Compound & Symmetry & Theory & Remark & Result \\
\hline
Pb4CdSe5 & R-3m & PET-MAD-S 1.6 (machine-learned potential) & - & single-crystal elastic constant C44 28.09 GPa; Poisson's ratio (Hill) 0.328; aggregate compressional wave velocity VP 3.129 km s⁻¹; vt (polycrystal) 1.583 km s⁻¹; Debye temperature from elastic constants 173.8 K \\
Ir-Ag-Ga compound Ir4AgGa3 & P4/mmm, No. 123 & PET-MAD-S 1.6 (machine-learned potential) & - & single-crystal elastic constant C44 81.58 GPa; Poisson's ratio (Hill) 0.344; aggregate compressional wave velocity VP 4.383 km s⁻¹; vt (polycrystal) 2.138 km s⁻¹; Debye temperature from elastic constants 294.9 K \\
Al5InAs4P2 & P3m1, No. 156 & PET-OMAD-S (machine-learned potential) & - & single-crystal elastic constant C44 29.10 GPa; Poisson's ratio (Hill) 0.287; theoretical Vickers hardness (Hv, empirical model) 5.273 GPa; aggregate compressional wave velocity VP 5.625 km s⁻¹; vt (polycrystal) 3.073 km s⁻¹; Debye temperature from elastic constants 359.4 K \\
Co-Ni compound CoNi4 & R-3m, No. 166 & SevenNet-l3i5 (machine-learned potential) & - & single-crystal elastic constant C44 81.76 GPa; Poisson's ratio (Hill) 0.319; aggregate compressional wave velocity VP 6.205 km s⁻¹; vt (polycrystal) 3.199 km s⁻¹; Debye temperature from elastic constants 482.7 K \\
uranium iron germanide UFe6Ge6 & P6/mmm, No. 191 & SevenNet-l3i5 (machine-learned potential) & - & single-crystal elastic constant C44 31.73 GPa; Poisson's ratio (Hill) 0.365; aggregate compressional wave velocity VP 4.766 km s⁻¹; vt (polycrystal) 2.194 km s⁻¹; Debye temperature from elastic constants 303.9 K \\
scandium indium oxide Sc2InO & R-3m, No. 166 & MACE-MPA-0 (machine-learned potential) & - & single-crystal elastic constant C44 49.50 GPa; Poisson's ratio (Hill) 0.278; aggregate compressional wave velocity VP 5.590 km s⁻¹; vt (polycrystal) 3.099 km s⁻¹; Debye temperature from elastic constants 399.1 K \\
Fe-Co-Sn compound FeCo2Sn & P4/mmm, No. 123 & SevenNet-0 (machine-learned potential) & doubtful: it relaxed to a cell whose proportions differ from the given one's by over 8% & single-crystal elastic constant C44 72.93 GPa; Poisson's ratio (Hill) 0.349; aggregate compressional wave velocity VP 5.198 km s⁻¹; vt (polycrystal) 2.506 km s⁻¹; Debye temperature from elastic constants 354.4 K \\
magnesium aluminum selenide Mg4AlSe5 & I4/mmm, No. 139 & PET-OMAD-S (machine-learned potential) & - & single-crystal elastic constant C44 37.00 GPa; Poisson's ratio (Hill) 0.232; aggregate compressional wave velocity VP 5.172 km s⁻¹; vt (polycrystal) 3.056 km s⁻¹; Debye temperature from elastic constants 371.0 K \\
ZrScTi2V2Ru2 & P-4m2 & PET-OMat-S (machine-learned potential) & - & single-crystal elastic constant C44 47.59 GPa; highest Γ-point phonon frequency of the simulation cell 277.7 cm-1; Poisson's ratio (Hill) 0.310; aggregate compressional wave velocity VP 5.553 km s⁻¹; vt (polycrystal) 2.912 km s⁻¹; Debye temperature from elastic constants 380.3 K \\
Hf2CBi & P63/mmc, No. 194 & SevenNet-0 (machine-learned potential) & - & single-crystal elastic constant C44 35.98 GPa; Poisson's ratio (Hill) 0.324; aggregate compressional wave velocity VP 3.722 km s⁻¹; vt (polycrystal) 1.898 km s⁻¹; Debye temperature from elastic constants 240.5 K \\
Ba-Ca-Ta-Ir compound Ba3CaTa4Ir4 & I4mm, No. 107 & PET-MAD-S 1.6 (machine-learned potential) & - & single-crystal elastic constant C44 20.23 GPa; Poisson's ratio (Hill) 0.251; aggregate compressional wave velocity VP 2.980 km s⁻¹; vt (polycrystal) 1.719 km s⁻¹; Debye temperature from elastic constants 188.5 K \\
ordered Hf2.5Ti0.5Rh2 & P4/mmm, No. 123 & PET-OMat-S (machine-learned potential) & - & single-crystal elastic constant C44 55.45 GPa; Poisson's ratio (Hill) 0.409 \\
AgInAl2O4 & P-6m2 & MACE-MPA-0 (machine-learned potential) & - & single-crystal elastic constant C44 37.05 GPa; Poisson's ratio (Hill) 0.287; aggregate compressional wave velocity VP 6.391 km s⁻¹; vt (polycrystal) 3.494 km s⁻¹; Debye temperature from elastic constants 506.4 K \\
Ta-W-Co compound TaWCo6 & I4mm, No. 107 & SevenNet-0 (machine-learned potential) & - & single-crystal elastic constant C44 98.75 GPa; Poisson's ratio (Hill) 0.382; aggregate compressional wave velocity VP 5.297 km s⁻¹; vt (polycrystal) 2.318 km s⁻¹; Debye temperature from elastic constants 341.0 K \\
MgSnF6 & P-31c & SevenNet-0 (machine-learned potential) & - & single-crystal elastic constant C44 40.64 GPa; Poisson's ratio (Hill) 0.135; aggregate compressional wave velocity VP 4.162 km s⁻¹; vt (polycrystal) 2.703 km s⁻¹; Debye temperature from elastic constants 368.5 K \\
Hf3ZrS2Se6 & P3m1 & MACE-MPA-0+D3(BJ) (machine-learned potential) & - & single-crystal elastic constant C44 10.09 GPa; Poisson's ratio (Hill) 0.211 \\
Pt-Ag compound PtAg5 & P-62m, No. 189 & MACE-MPA-0 (machine-learned potential) & - & single-crystal elastic constant C44 28.54 GPa; Poisson's ratio (Hill) 0.351; aggregate compressional wave velocity VP 3.552 km s⁻¹; vt (polycrystal) 1.700 km s⁻¹; Debye temperature from elastic constants 219.4 K \\
Zn2Cd2STe3 & R3m, No. 160 & GGA-PBEsol & - & single-crystal elastic constant C44 16.10 GPa; Poisson's ratio (Hill) 0.340; aggregate compressional wave velocity VP 3.526 km s⁻¹; vt (polycrystal) 1.735 km s⁻¹; Debye temperature from elastic constants 189.6 K \\
BAl2P2As & P3m1, No. 156 & SevenNet-0 (machine-learned potential) & - & single-crystal elastic constant C44 32.67 GPa; Poisson's ratio (Hill) 0.318; theoretical Vickers hardness (Hv, empirical model) 5.425 GPa; aggregate compressional wave velocity VP 6.714 km s⁻¹; vt (polycrystal) 3.466 km s⁻¹; Debye temperature from elastic constants 435.6 K \\
sodium copper selenide NaCuSe & P63/mmc, No. 194 & GGA-PBEsol & - & single-crystal elastic constant C44 13.86 GPa; Poisson's ratio (Hill) 0.276; aggregate compressional wave velocity VP 3.995 km s⁻¹; vt (polycrystal) 2.222 km s⁻¹; Debye temperature from elastic constants 272.4 K \\
CoFeCaSiGe & P4mm, No. 99 & MACE-MPA-0 (machine-learned potential) & - & single-crystal elastic constant C44 60.39 GPa; Poisson's ratio (Hill) 0.269; aggregate compressional wave velocity VP 5.632 km s⁻¹; vt (polycrystal) 3.164 km s⁻¹; Debye temperature from elastic constants 417.6 K \\
La2LuAg & I4/mmm & MACE-MPA-0 (machine-learned potential) & - & single-crystal elastic constant C44 24.93 GPa; Poisson's ratio (Hill) 0.249; aggregate compressional wave velocity VP 2.767 km s⁻¹; vt (polycrystal) 1.599 km s⁻¹; Debye temperature from elastic constants 169.7 K \\
ordered Al0.8Ga0.2Sb & I-4, No. 82 & PET-MAD-S 1.6 (machine-learned potential) & - & single-crystal elastic constant C44 34.84 GPa; Poisson's ratio (Hill) 0.277; theoretical Vickers hardness (Hv, empirical model) 3.984 GPa; aggregate compressional wave velocity VP 4.394 km s⁻¹; vt (polycrystal) 2.439 km s⁻¹; Debye temperature from elastic constants 261.9 K \\
HfV3O6 & R-3 & PET-OMat-S (machine-learned potential) & - & single-crystal elastic constant C44 66.10 GPa; Poisson's ratio (Hill) 0.332; aggregate compressional wave velocity VP 6.497 km s⁻¹; vt (polycrystal) 3.257 km s⁻¹; Debye temperature from elastic constants 459.0 K \\